Task: estimate the r²SCAN result for an O vacancy holding one H in amorphous Ga-Zn oxide (Ga:Zn = 1:5) (charge -1, with H bonded to Zn at 1.69 Å, Zn at 1.74 Å, and 2.42 Å from the nearest O) (remark: a learned potential made the glass; this method's wavenumbers just missed their lab check).
Answer: highest harmonic wavenumber of H 1482 cm-1 and Bader charge of H -0.49 e

Task: estimate the scalar-relativistic Hartree-Fock result for an isolated neutral Ag–Ag atom pair (lowest electronic state found, relative to the separate atoms) (remark: not checked against measurements).
Answer: interaction energy (1.4 Å apart) 48.04 eV, interaction energy (1.5 Å apart) 31.60 eV, interaction energy (1.6 Å apart) 20.43 eV, interaction energy (1.8 Å apart) 8.230 eV, interaction energy (2 Å apart) 2.971 eV and interaction energy (2.2 Å apart) 0.743 eV

Q: What does r²SCAN+rVV10//rev-vdW-DF2 give for Ir(C2H5)F5 adsorbed on Al/Ir-terminated IrAl(110) (remark: the same calculation in rev-vdW-DF2 missed its lab check)?
A: The formation energy (against Ir(s), CH4(g), HF(g) and H2(g)) is 2.19 eV.

Task: estimate the RPBE//r²SCAN+rVV10 result for the removal of one surface atom as NiBr2(g) on Br/NiSi(010) (coverage 10.6 atoms nm⁻², clean starting surface, Pnma cell with b shortest) (1.13 nm² cell) (remark: not checked against measurements; a rebuilt layer, which a real surface needn't reach; an upper bound; the starting surface has a lower form).
Answer: removal energy (at the easiest site found, with any ligands taken from the surface) 2.17 eV

Task: estimate the rev-vdW-DF2 result for the dissociation step N2(a) → 2 N(a) over Rh(111) with an adlayer of 4.0 NH per nm² (1.01 nm² cell) (remark: this method missed its lab check on clean surfaces' barriers).
Answer: activation barrier from the adsorbed reactant 2.41 eV, reverse activation barrier from the separately adsorbed products 2.60 eV, energy of the transition state relative to the gas-phase reactant 1.85 eV and energy of the transition state less that on the clean surface, both relative to the gas 0.30 eV

Q: What does ωB97X-D3(BJ) give for the gas-phase ligand-exchange reaction InF3 + AlH(CH3)2 → InHF2 + Al(CH3)2F?
A: The reaction entropy at 298 K and 1 bar is 6.2 J/(mol K) and the zero-point contribution to the reaction enthalpy is 1.6 kJ/mol.

Q: What does RPBE give for the As_Si substitutional defect at the (112) symmetric [1-10]-tilt grain boundary in C11b MoSi2 (one solute atom per 0.82 nm²) (remark: not checked against measurements; the solute relaxes over 1 Å off that site)?
A: The segregation energy from a substitutional site in bulk MoSi2 (negative if bound) (most stable site) is -0.64 eV.

Q: What does LDA on r²SCAN+rVV10 geometries give for a Pca2_1 Hf0.5Zr0.5O2 (001) slab in vacuum (6 cation layers) (polar axis c, Hf and Zr in alternate planes, 1×2 cell, with 2 × (OH⁻ added on the positive face and H⁺ added on the negative face), doped with 1 Ge for Hf per 53 Å² cell, dopants in the outermost cation layer at the polarization's negative face) (remark: not checked against measurements; includes a lasting rearrangement of the host; sensitive to the arrangement of H)?
A: The change on doping in the vacuum-level step (polarization's positive face minus polarization's negative face) is -1.26 eV.

Task: estimate the harmonic transition-state theory on RPBE//rev-vdW-DF2 result for dissociation of adsorbed SiHF2 into SiHF* and F* on Si-terminated Mo3Si(110).
Answer: log10 of the forward rate constant in s⁻¹ (200 °C) 7.2, log10 of the forward rate constant in s⁻¹ (300 °C) 8.2, log10 of the forward rate constant in s⁻¹ (400 °C) 8.8 and log10 of the backward rate constant in s⁻¹ (300 °C, per site at unit coverages) 9.6

Q: What does CCSD(T)//ωB97X-D3(BJ) give for the gas-phase dissociative electron attachment e⁻ + SiMe2I2 → SiMeI2⁻ + CH3 (remark: not checked against measurements)?
A: The thermochemical threshold energy at 0 K is 1.13 eV.

Task: estimate the ωB97M-V//ωB97X-D3(BJ) result for the gas-phase dissociation SiMe3(NH2)⁺ → SiMe3⁺ + NH2 (remark: not checked against measurements).
Answer: dissociation energy at 0 K 2.00 eV

Q: What does r²SCAN+rVV10 give for the reaction O-HfCl3* + H2O → O-HfCl2(OH)* + HCl (co-reactant's ligand exchange; following O-H* + HfCl4 → O-HfCl3* + HCl; the grafted Hf is bonded to one O and one OH of the surface) on amorphous HfO2 surface with an OH density of 6.7 nm⁻² (1.19 nm² cell) (remark: one patch of a glass that a learned potential made)?
A: The zero-point correction to the activation barrier (from the adsorbed state) is -0.05 eV, the zero-point correction to the transition-state energy (relative to the separated reactants) is 0.05 eV, the zero-point correction to the adsorption energy before reaction is 0.10 eV and the zero-point correction to the reaction energy (from the separated reactants to the separated products) is -0.09 eV.